Computed values

GeHf3O8 (space group C2), +1.12% shear strain between [001] and [010]
functional: HSE06
remark: doubtful: it includes the strain energy of another functional's geometry
strain energy per atom: 0.263 meV/atom

wurtzite ZnSe, under biaxial strain of +1.2% in the (10-10) plane
functional: PBE
strain energy per atom: 2.037 meV/atom
average in-plane stress (tensile positive): 1.242 GPa

hexagonal ordered Hf0.5Ti0.5N (space group #187), +2% strain along the [1-100] axis, no transverse cell relaxation
functional: CHGNet 0.3.0 (machine-learned potential)
strain energy per atom: 4.521 meV/atom
uniaxial stress (tension positive): 6.736 GPa

tetragonal ordered Sc0.5Ga0.5N (space group #123), uniaxial strain ∥ [100]: -2.4%
functional: WC
strain energy per atom: 7.842 meV/atom
uniaxial stress (tension positive): -10.06 GPa

rhombohedral GaB12C2 (space group #166), uniaxial strain ∥ [0001]: +2.4%
functional: MACE-MPA-0 (machine-learned potential)
strain energy per atom: 5.625 meV/atom
uniaxial stress (tension positive): 9.460 GPa

orthorhombic ordered Ga0.75Al0.25As (space group #25), under biaxial strain of -1% in the (100) plane
functional: GFN1-xTB (tight binding)
strain energy per atom: 1.584 meV/atom
average in-plane stress (tensile positive): -1.124 GPa

monoclinic Y6TaNbO14 (space group #12), under biaxial strain of -1.5% in the (010) plane
functional: SevenNet-l3i5+D3(BJ) (machine-learned potential)
strain energy per atom: 6.068 meV/atom
average in-plane stress (tensile positive): -4.903 GPa

trigonal ordered Ga0.5Al0.5As (space group #156), under biaxial strain of +4.5% in the (0001) plane
functional: GFN1-xTB (tight binding)
strain energy per atom: 32.90 meV/atom
average in-plane stress (tensile positive): 4.695 GPa

trigonal Bi6TeSe5 (space group #156), under biaxial strain of -1% in the (0001) plane
functional: PBE+D3
strain energy per atom: 1.482 meV/atom
average in-plane stress (tensile positive): -0.773 GPa

Ge3SiO8 (space group P2/m), +1.6% uniaxial strain along [001], other dimensions held
functional: PBE
strain energy per atom: 1.785 meV/atom
uniaxial stress (tension positive): 4.373 GPa

orthorhombic InGaPSb (space group #25), under biaxial strain of -0.8% in the (001) plane
functional: CHGNet 0.3.0 (machine-learned potential)
remark: doubtful: it relaxed to a cell whose proportions differ from the given one's by over 8%
strain energy per atom: 0.391 meV/atom
average in-plane stress (tensile positive): -0.252 GPa

tetragonal FeCo3 (space group #123), under biaxial strain of -1% in the (001) plane
functional: MACE-MPA-0 (machine-learned potential)
remark: doubtful: it relaxed to a cell whose proportions differ from the given one's by over 8%
strain energy per atom: 0.556 meV/atom
average in-plane stress (tensile positive): -0.786 GPa

tetragonal BaSr2Sn3O9 (space group #123), uniaxial strain ∥ [110]: +2.4%
functional: rigid-ion Morse (force field)
strain energy per atom: 5.464 meV/atom
uniaxial stress (tension positive): 5.299 GPa

orthorhombic MgTiGeO5 (space group #38), under biaxial strain of +2.4% in the (010) plane
functional: PBEsol
strain energy per atom: 9.616 meV/atom
average in-plane stress (tensile positive): 5.563 GPa

trigonal CdZn2S3 (space group #156), -3.6% strain along the [1-100] axis, no transverse cell relaxation
functional: PET-OMat-S (machine-learned potential)
strain energy per atom: 8.811 meV/atom
uniaxial stress (tension positive): -3.620 GPa

rhombohedral In2Al3As4Sb (space group #160), uniaxial strain ∥ [11-20]: +0.8%
functional: MACE-MPA-0 (machine-learned potential)
strain energy per atom: 0.348 meV/atom
uniaxial stress (tension positive): 0.518 GPa

orthorhombic Ga2AsCl (space group #31), (001) in-plane biaxial strain of +2%, no out-of-plane cell relaxation
functional: PET-MAD-S 1.6 (machine-learned potential)
strain energy per atom: 3.900 meV/atom
average in-plane stress (tensile positive): 1.114 GPa

orthorhombic GaAl2Sb3 (space group #44), +2.25% strain along the [010] axis, no transverse cell relaxation
functional: MACE-MPA-0 (machine-learned potential)
strain energy per atom: 4.171 meV/atom
uniaxial stress (tension positive): 1.945 GPa

Zn2SO (space group Cm), +3% shear strain between [001] and [100]
functional: MACE-MPA-0 (machine-learned potential)
strain energy per atom: 1.280 meV/atom
τ: 0.857 GPa

rhombohedral MgGeN2 (space group #160), under biaxial strain of +1% in the (0001) plane
functional: LDA
strain energy per atom: 2.503 meV/atom
average in-plane stress (tensile positive): 3.352 GPa

tetragonal Cu2OSe (space group #115), under +2.25% shear between [100] and [001]
functional: MACE-MPA-0 (machine-learned potential)
strain energy per atom: 0.085 meV/atom
τ: 0.079 GPa

orthorhombic CaCO3 (space group #62), (010) in-plane biaxial strain of +2%, no out-of-plane cell relaxation
functional: PBE
strain energy per atom: 3.432 meV/atom
average in-plane stress (tensile positive): 2.466 GPa

L10 NiFe (space group P4/mmm), +1.8% shear strain between [110] and [001]
functional: CHGNet 0.3.0 (machine-learned potential)
strain energy per atom: 0.606 meV/atom
τ: 0.991 GPa

orthorhombic Ti4CN3 (space group #65), under biaxial strain of -2% in the (001) plane
functional: GFN1-xTB (tight binding)
strain energy per atom: 9.555 meV/atom
average in-plane stress (tensile positive): -8.756 GPa

2H delafossite CuGaO2, (0001) in-plane biaxial strain of +2%, no out-of-plane cell relaxation
functional: PBE
strain energy per atom: 7.539 meV/atom
average in-plane stress (tensile positive): 5.403 GPa

rhombohedral LaYScAlO6 (space group #146), under biaxial strain of +2.4% in the (10-10) plane
functional: PBE
strain energy per atom: 10.80 meV/atom
average in-plane stress (tensile positive): 5.942 GPa

monoclinic Ti4Ta3VC8 (space group #12), +2.4% strain along the [001] axis, no transverse cell relaxation
functional: PBE
strain energy per atom: 9.047 meV/atom
uniaxial stress (tension positive): 12.07 GPa

monoclinic ordered Sc0.875Al0.125N (space group #12), uniaxial strain ∥ [100]: +2.4%
functional: SevenNet-0 (machine-learned potential)
strain energy per atom: 4.025 meV/atom
uniaxial stress (tension positive): 4.655 GPa

LaPd2 (space group P6/mmm), -2% biaxial strain in the (0001) plane
functional: PBE
remark: doubtful
strain energy per atom: 11.61 meV/atom

cubic MnCr2O4 (space group #216), under biaxial strain of +1% in the (001) plane
functional: SevenNet-0 (machine-learned potential)
strain energy per atom: 0.702 meV/atom
average in-plane stress (tensile positive): 0.989 GPa

Al5GaP6 (space group P31m), +1.6% biaxial strain in the (0001) plane, other dimensions held
functional: PBEsol
strain energy per atom: 6.745 meV/atom
average in-plane stress (tensile positive): 3.188 GPa

trigonal BeZnSe2 (space group #156), under +4.5% shear between [0001] and [11-20]
functional: PET-OMat-S+D3(BJ) (machine-learned potential)
strain energy per atom: 4.090 meV/atom
τ: 1.455 GPa